Simulation summary

According to r²SCAN, a Ga atom (bonded to 5 O; to 4 O without the defect; 3.38 Å from the defect) at interstitial H (charge -1; as H on metal; nearest metals In at 1.7 Å, Zn at 3.2 Å, Ga at 3.4 Å, Ga at 3.7 Å and Zn at 3.8 Å) in InGaZnO₄ (amorphous, low density, 4.75 g/cm³) (remark: such values missed their lab check; a learned potential made the glass; usually not the lowest form at this charge) has a quadrupole coupling C_Q of ⁷¹Ga of 29.7 MHz and a field-gradient asymmetry η of 0.76.